DFT results

formula, space group, case, method, result
Mg3VNiCu, "F-43m, no. 216", (111) surface, r²SCAN, surface energy per unit area 1.21 J/m2
SrGePN3, "C2, no. 5", -, r²SCAN, calculated density 4.78 g/cm3; formation energy with respect to competing phases 115 meV/atom; cohesive energy 4.67 eV atom⁻¹
Ba2Fe6O11, "P-6, no. 174", -, r2SCAN+U, compression modulus 76 GPa
CuTiSbS4, "P21/m, no. 11", -, r2SCAN+rVV10, E_f -0.77 eV atom⁻¹